First-principles data

| compound | space group | system | method | remark | result |
|---|---|---|---|---|---|
| corundum (aluminum oxide) | - | Te_O defect, net spin 1 μB at charge +1 and 0 μB at charge 0 | r2SCAN | such values missed their lab check | full width at half maximum of the emission band at 0 K for electron capture at charge +1 0.66 eV; photoluminescence linewidth at 0 K for recombination of a valence-band hole with the defect in charge state 0 0.61 eV |
| ZnInGaO4 | R3m | Na on In's site, ordered model, neutral, 1e20 defects/cm³, averaged over directions | r²SCAN + T-matrix and Boltzmann transport | this method missed its lab check; the real, disordered material conducts heat much less well | lattice thermal conductivity κ_L at 200 K 23.9 W/(m·K); lattice thermal conductivity κ_L at 400 K 12.3 W/(m·K); lattice thermal conductivity κ_L at 600 K 8.38 W/(m·K) |